Calculated properties

[PBEsol on HSE06 geometries] quartz (silicon(IV) oxide) (P3_221), pair made of Mg replacing Si and F replacing O (Mg_{Si}–F_{O}), charge 0, spin 1/2, about C1 symmetry, nucleus: Mg with 3 O at 1.82 to 1.99 Å and 1 F at 1.95 Å, part of the defect, 1.99 Å from the atom with the most spin (remark: HSE06, which gave the structure, may spread the hole too far; the isotropic part lacks core polarization): A_iso(²⁵Mg) = 3.57 MHz, magnesium-25 anisotropic HFCC b defined by A∥ = a_iso + 2b = -0.15 MHz
[DD-PBE0 on HSE06 geometries] magnesium monoxide, pair made of a Mg vacancy defect and N replacing O (Vac_{Mg}–N_{O}), charge -2, spin 1/2, about C4v symmetry, nucleus: Mg with 5 O at 2.07 to 2.11 Å and 1 N at 2.10 Å, 2.1 Å from the atom with the most spin (remark: the isotropic part lacks core polarization): A_iso(²⁵Mg) = -17.9 MHz, magnesium-25 anisotropic HFCC b defined by A∥ = a_iso + 2b = -2.84 MHz